First-principles data

Formula  Space group  Theory  Result
Li3Se4V  P-43m, #215  Boltzmann equation in r2SCAN+rVV10  share of the lattice thermal conductivity that is tunnelling between modes at 300 K by the Boltzmann equation in r2SCAN 17.27 %; ratio of the best direction's lattice thermal conductivity to the worst's at 300 K by the Boltzmann equation in r2SCAN 1.00; lattice thermal conductivity in its worst direction at 300 K by the Boltzmann equation in r2SCAN 1.00 W/(m K); mean width of the phonons, as a share of their frequency, at 300 K by the Boltzmann equation in r2SCAN 6.05 %; mean lattice thermal conductivity in r2SCAN with dispersion forces at 300 K 1 W/(m K)
Ca4N4Ti  P-1, #2  Boltzmann equation in r2SCAN  share of the lattice thermal conductivity that is tunnelling between modes at 300 K by the Boltzmann equation in r2SCAN 11.63 %; ratio of the best direction's lattice thermal conductivity to the worst's at 300 K by the Boltzmann equation in r2SCAN 1.29; lattice thermal conductivity in its worst direction at 300 K by the Boltzmann equation in r2SCAN 4.26 W/(m K); mean width of the phonons, as a share of their frequency, at 300 K by the Boltzmann equation in r2SCAN 1.98 %; mean lattice thermal conductivity at 300 K by the Boltzmann equation in r2SCAN 4.74 W/(m K); mean lattice thermal conductivity in r2SCAN at 300 K in grains of 20 nm 2.51 W/(m K)
CBTS  P3121, #152  Boltzmann equation in r2SCAN  share of the lattice thermal conductivity that is tunnelling between modes at 300 K by the Boltzmann equation in r2SCAN 10.40 %; ratio of the best direction's lattice thermal conductivity to the worst's at 300 K by the Boltzmann equation in r2SCAN 1.04; lattice thermal conductivity in its worst direction at 300 K by the Boltzmann equation in r2SCAN 1.82 W/(m K); mean width of the phonons, as a share of their frequency, in r2SCAN at 300 K 4.2 %; mean lattice thermal conductivity in r2SCAN at 300 K 1.87 W/(m K)
B2GaO6Sc  R-3, #148  Boltzmann equation in r2SCAN  share of the lattice thermal conductivity that is tunnelling between modes at 300 K by the Boltzmann equation in r2SCAN 2.40 %; ratio of the best direction's lattice thermal conductivity to the worst's at 300 K by the Boltzmann equation in r2SCAN 1.19; lattice thermal conductivity in its worst direction at 300 K by the Boltzmann equation in r2SCAN 12.77 W/(m K); mean width of the phonons, as a share of their frequency, at 300 K by the Boltzmann equation in r2SCAN 1.14 %; mean lattice thermal conductivity at 300 K by the Boltzmann equation in r2SCAN 14.39 W/(m K)
stannite CuGaS4Zn2  -  Boltzmann equation in r2SCAN+rVV10  share of the lattice thermal conductivity that is tunnelling between modes at 300 K by the Boltzmann equation in r2SCAN 1.05 %; ratio of the best direction's lattice thermal conductivity to the worst's at 300 K by the Boltzmann equation in r2SCAN 1.06; lattice thermal conductivity in its worst direction at 300 K by the Boltzmann equation in r2SCAN 17.24 W/(m K); mean width of the phonons, as a share of their frequency, at 300 K by the Boltzmann equation in r2SCAN 1.91 %; mean lattice thermal conductivity in r2SCAN with dispersion forces at 300 K 17.6 W/(m K)
MgCd2O3  Cmc21  Boltzmann equation in r2SCAN  share of the lattice thermal conductivity that is tunnelling between modes at 300 K by the Boltzmann equation in r2SCAN 1.75 %; ratio of the best direction's lattice thermal conductivity to the worst's at 300 K by the Boltzmann equation in r2SCAN 1.66; lattice thermal conductivity in r2SCAN at 300 K in the worst direction 6.70 W/(m K); mean width of the phonons, as a share of their frequency, at 300 K by the Boltzmann equation in r2SCAN 1.29 %; mean lattice thermal conductivity at 300 K by the Boltzmann equation in r2SCAN 8.75 W/(m K)
ordered Mg0.8Hg0.2S  R3m, #160  Boltzmann equation in r2SCAN+rVV10  share of the lattice thermal conductivity that is tunnelling between modes at 300 K by the Boltzmann equation in r2SCAN 3.00 %; ratio of the best direction's lattice thermal conductivity to the worst's at 300 K by the Boltzmann equation in r2SCAN 10.50; lattice thermal conductivity in its worst direction at 300 K by the Boltzmann equation in r2SCAN 0.77 W/(m K); mean width of the phonons, as a share of their frequency, at 300 K by the Boltzmann equation in r2SCAN 2.80 %; mean lattice thermal conductivity in r2SCAN with dispersion forces at 300 K 5.6 W/(m K)
beta-niobium oxynitride  -  Boltzmann equation in r2SCAN  share of the lattice thermal conductivity that is tunnelling between modes at 300 K by the Boltzmann equation in r2SCAN 1.98 %; ratio of the best direction's lattice thermal conductivity to the worst's at 300 K by the Boltzmann equation in r2SCAN 1.09; lattice thermal conductivity in r2SCAN at 300 K in the worst direction 18.9 W/(m K); mean width of the phonons, as a share of their frequency, at 300 K by the Boltzmann equation in r2SCAN 1.02 %; mean lattice thermal conductivity at 300 K by the Boltzmann equation in r2SCAN 19.72 W/(m K)
KScGe2O6  C2/c  Boltzmann equation in r2SCAN  share of the lattice thermal conductivity that is tunnelling between modes at 300 K by the Boltzmann equation in r2SCAN 8.06 %; ratio of the best direction's lattice thermal conductivity to the worst's at 300 K by the Boltzmann equation in r2SCAN 1.21; lattice thermal conductivity in its worst direction at 300 K by the Boltzmann equation in r2SCAN 5.08 W/(m K); mean width of the phonons, as a share of their frequency, at 300 K by the Boltzmann equation in r2SCAN 1.60 %; mean lattice thermal conductivity in r2SCAN at 300 K 5.49 W/(m K)
Cu2GeO3  Cmc21, #36  Boltzmann equation in r2SCAN  share of the lattice thermal conductivity that is tunnelling between modes at 300 K by the Boltzmann equation in r2SCAN 15.75 %; ratio of the best direction's lattice thermal conductivity to the worst's at 300 K by the Boltzmann equation in r2SCAN 1.64; lattice thermal conductivity in its worst direction at 300 K by the Boltzmann equation in r2SCAN 1.68 W/(m K); mean width of the phonons, as a share of their frequency, at 300 K by the Boltzmann equation in r2SCAN 4.26 %; mean lattice thermal conductivity in r2SCAN at 300 K 2.1 W/(m K)
AsCaLi  Pnma, #62  Boltzmann equation in r2SCAN+rVV10  share of the lattice thermal conductivity that is tunnelling between modes at 300 K by the Boltzmann equation in r2SCAN 3.24 %; ratio of the best direction's lattice thermal conductivity to the worst's at 300 K by the Boltzmann equation in r2SCAN 1.53; lattice thermal conductivity in its worst direction at 300 K by the Boltzmann equation in r2SCAN 4.38 W/(m K); mean width of the phonons, as a share of their frequency, at 300 K by the Boltzmann equation in r2SCAN 1.31 %; mean lattice thermal conductivity in r2SCAN with dispersion forces at 300 K 5.71 W/(m K)
Be2Sn2As3P  C2  Boltzmann equation in r2SCAN+rVV10  share of the lattice thermal conductivity that is tunnelling between modes at 300 K by the Boltzmann equation in r2SCAN 0.12 %; ratio of the best direction's lattice thermal conductivity to the worst's at 300 K by the Boltzmann equation in r2SCAN 1.06; lattice thermal conductivity in its worst direction at 300 K by the Boltzmann equation in r2SCAN 24.06 W/(m K); mean width of the phonons, as a share of their frequency, at 300 K by the Boltzmann equation in r2SCAN 0.40 %; mean lattice thermal conductivity at 300 K by the Boltzmann equation in r2SCAN 25.01 W/(m K)